1. Cl6NaTi2 (C2/m): r²SCAN+U+rVV10 calculated energy band gap 0.61 eV
2. Cs2LiScCl6 (Fm-3m): HSE calculated energy band gap 5.38 eV
3. Ag2HgI2S (C222_1): HSE calculated energy band gap 1.91 eV
4. Mg6MoO12W (R-3): HSE calculated energy band gap 4.05 eV
5. Na2AlBO4 (I-4): HSE calculated energy band gap 6.52 eV
6. Al3C3Sc (R3m): HSE calculated energy band gap 1.29 eV
7. F5K2Ni (P4/mmm): HSE calculated energy band gap 3.55 eV
8. Br2Cl4CuPd2 (P-1): r²SCAN+rVV10 calculated energy band gap 0.37 eV